At the HSE06 level, the W$_\text{Hf}$-La$_\text{Hf}$ associate in ordered Hf$_{0.5}$Zr$_{0.5}$O$_{2}$ [Pc, no. 7] (polar orthorhombic phase, Hf and Zr in alternate (001) planes, charge -2, spin 3/2, about C1 symmetry, nucleus: Zr with 7 O at 2.08 to 2.22 Å, 3.43 Å from the atom with the most spin) (remark: hardly checked against measurements for such a metal; the isotropic part lacks core polarization) shows an axial hyperfine parameter b of ⁹¹Zr (defined by A∥ = a + 2b) of -0.35 MHz.
At the DD-PBE0 on HSE06 geometries level, C on O's site next to Cl on O's site in monoclinic ZrO2 [P21/c] (charge -2, spin 1/2, on the O site with 4 Zr at a mean 2.21 Å and the O site with 3 Zr at a mean 2.09 Å, about C1 symmetry, nucleus: Zr with 6 O at 2.11 to 2.28 Å and 1 Cl at 2.41 Å, with the most spin) (remark: hardly checked against measurements for such a metal; the orbital term is left out, and may be large; the isotropic part lacks core polarization) shows an axial hyperfine parameter b of ⁹¹Zr (defined by A∥ = a + 2b) of -10.1 MHz.